First-principles data

compound  symmetry  system  method  remark  result
CdZn2As2  No. 111  on the lattice of CdZn2P2  GGA-PBEsol  -  ⟨dNN⟩ 2.476 Å; As-site bond length averaged over the 6 nearest neighbours 2.516 Å
monoclinic GaAlO3  -  +1.8% shear strain between [001] and [010]  GGA-PBEsol  -  ⟨dNN⟩ 1.847 Å; minimum distance from Al to its nearest neighbors 1.857 Å; d_max from Al to its first coordination shell 2.023 Å
TiO2  No. 60  on the lattice of GeO2  GGA-PBEsol  -  ⟨dNN⟩ 1.831 Å; Ti-site bond length averaged over the 6 nearest neighbours 1.911 Å
MgZnHf2O6  R3  -  GGA-PBE  doubtful  ⟨dNN⟩ 2.057 Å; cell parameter along the c axis 14.26 Å; Hf-site bond length averaged over the 6 nearest neighbours 2.112 Å
GeTi2O6  No. 21  on the lattice of GeHf2O6  GGA-PBE  -  ⟨dNN⟩ 1.861 Å; Ti-site bond length averaged over the 4 nearest neighbours 1.893 Å
Cu2O  Pn-3m  +2.25% shear strain between [001] and [110]  GGA-PBEsol  -  ⟨dNN⟩ 1.830 Å; minimum distance from Cu to its nearest neighbors 1.829 Å; d_max from Cu to its first coordination shell 1.831 Å
In2Ag3Bi2  C2/m  on the lattice of In2Ag3Sn2  GGA-PBE  -  ⟨dNN⟩ 2.933 Å; Bi-site bond length averaged over the 6 nearest neighbours 3.045 Å
GaAlN2  No. 160  +6.75% shear strain between [11-20] and [1-100]  GGA-PBEsol  -  ⟨dNN⟩ 1.895 Å; minimum distance from N to its nearest neighbors 1.888 Å; d_max from N to its first coordination shell 1.956 Å